Calculated properties

r²SCAN+rVV10 gives NaBi₃O₈ (space group C2/m) a formation energy of -1.0 eV/atom.
DFT-PBEsol gives CaPuO₄ (space group R3̄m) a formation energy of -2.8 eV/atom.